Calculated properties

| crystal | case | method | remark | result |
|---|---|---|---|---|
| antipolar Pbca phase of HfO<sub>2</sub> with Sc and Ta substituted on 3.12% and 3.12% of the cation sites, respectively | stress-free, one quasi-random Hf30ScTaO64 cell | PBEsol | not checked against measurements | shortest edge of the pseudocubic cell 4.985 Å; middle edge of the pseudocubic cell 5.042 Å; longest edge of the pseudocubic cell 5.213 Å |
| H-passivated Si(100)-2×1 with each dimer atom bonded to one H | reaction Si-H* + HfCp(NMe2)3 → Si-Hf(C5H5)(NMe2)2* + HNMe2 (HfCp(NMe2)3 = (cyclopentadienyl)tris(dimethylamido)hafnium), 1.18 nm² cell, gas at 10 Pa | transition-state theory on ωB97M-V//r2SCAN+rVV10 | r2SCAN+rVV10 missed its lab check on sticking probabilities | Arrhenius activation energy of the reaction from the adsorbed state (250 °C) 0.79 eV; log10 of the rate constant of the reaction from the adsorbed state in s⁻¹ (250 °C) 5.2; log10 of the reverse rate constant in s⁻¹ (250 °C) 9.1; log10 of the reaction probability per collision (250 °C) -7.0 |